Computed values

[r2SCAN with HSE06's shift] a-SiAlOxNy (Si:Al = 95:5, O:N = 5:95) (remark: a learned potential made the glass): calculated band gap energy by the Tauc method = 4.56 eV, n at 633 nm = 2.037
[r2SCAN with HSE06's shift] a-Zr0.5Bi0.3Pb0.2O1.65 (remark: a learned potential made the glass): calculated band gap energy by the Tauc method = 3.44 eV, n at 633 nm = 2.252